- freestanding Hf0.5Zr0.5O2 membrane with (110) faces and 8 cation layers, derived from the polar oIII polymorph (Pca2_1), polar c axis, layer-by-layer Hf/Zr ordering, 3 adsorbed HCl per face per 37 Å² surface unit cell: one-shot HSE06 on r2SCAN+rVV10 orbitals and geometries (remark: not checked against measurements; sensitive to the arrangement of H) ionisation potential shift relative to the clean slab (measured from the bulk valence band maximum, averaged over the two faces) 2.52 eV
- freestanding (-101)-oriented monoclinic ZrO2 (P21/c) thin film with a thickness of 8 cation layers, each face with 3 O exchanged for NH per 35 Å²: one-shot HSE06 on r2SCAN+rVV10 orbitals and geometries (remark: not checked against measurements; sensitive to the arrangement of H) ionisation potential shift relative to the clean slab (measured from the bulk valence band maximum, averaged over the two faces) -1.21 eV
- a free-standing (110) film of 4 cation layers cut from rutile (P42/mnm) TiO2, 2×1 cell, with 2 NH3 taken up on each face per 38 Å² cell: one-shot HSE06 on r2SCAN+rVV10 orbitals and geometries (remark: not checked against measurements; sensitive to the arrangement of H) ionisation potential shift relative to the clean slab (measured from the bulk valence band maximum, averaged over the two faces) -2.96 eV
- freestanding (-101)-oriented monoclinic HfO2 (P21/c) thin film with a thickness of 8 cation layers, after adsorption of 3 HCl per 35 Å² on each of the two surfaces: one-shot HSE06 on r2SCAN+rVV10 orbitals and geometries (remark: not checked against measurements; some molecules are loosely bound and turn easily; sensitive to the arrangement of H) ionisation potential shift relative to the clean slab (measured from the bulk valence band maximum, averaged over the two faces) 0.95 eV
- a free-standing (100) film of 6 cation layers cut from cubic (fluorite, Fm-3m) CeO2, with 2 H2O taken up on each face per 29 Å² cell: one-shot HSE06 on r2SCAN+rVV10 orbitals and geometries (remark: not checked against measurements; sensitive to the arrangement of H) ionisation potential shift relative to the clean slab (measured from the bulk valence band maximum, averaged over the two faces) -1.28 eV